Computed values

Within r²SCAN, the Ge-III(100) surface (top layer Ge, then Ge, Ge and Ge) is found to have a displacement of surface germanium atoms away from the middle of the slab of -0.67 Å.

Si on Ga's site in Ga3AlN4 in Cm (site 2a at 0 0 0, in the growth that favours it most) was studied in r²SCAN with HSE06 band edges (remark: further charges may be stable), where its defect formation energy E^f for a mid-gap Fermi level equals -0.49 eV.

Within r²SCAN, L12 Pt₃Pb is found to have a first-neighbor distance r(Pt–Pb) of 2.89 Å and a nearest-neighbour spacing d(Pt–Pt) of 2.89 Å.

The titanium–aluminum complex (Ti_Mg–Al_Mg) in periclase (MgO) was studied in HSE, where its (3+/2+) charge transition level above the VBM equals 2.65 eV, its (3+/2+) charge transition level below the CBM equals 3.89 eV, its (2+/+) charge transition level above the VBM equals 4.55 eV, its (2+/+) charge transition level below the CBM equals 1.99 eV, its (+/0) charge transition level above the VBM equals 6.40 eV and its (+/0) charge transition level below the CBM equals 0.14 eV.

Within r²SCAN with HSE06 band edges, La on Ti's site in tetragonal BaTiO3 in P4mm (in the growth that favours it most) (remark: further charges may be stable; By its imaginary polar vibration the perfect crystal would distort at 0 K, and these numbers are for the undistorted form) is found to have a defect formation energy E^f for a mid-gap Fermi level of 1.41 eV.

the Bi₁₂NiO₂₀(301) surface in I23 (top layer Bi, then Bi and 3 O) was studied in r²SCAN, where its average surface stress (fxx + fyy)/2 (positive in tension) equals -0.1 N/m.

Within r²SCAN, a pair of Ag_Sn and Sn_Ag antisite defects in PrAgSn in P6₃mc (charge: 0) is found to have a swap energy ΔE_swap for two nearby atoms of 1.74 eV.

A neutral sulfur-site vacancy (V_S) in ordered MoSe₀.₅S₁.₅ in P3m1 (1a site (0, 0, 0.37), S-rich conditions) was studied in r²SCAN+rVV10, where its unrelaxed formation energy E_f equals 3.35 eV and its net magnetic moment change Δμ equals 0.0 μ_B.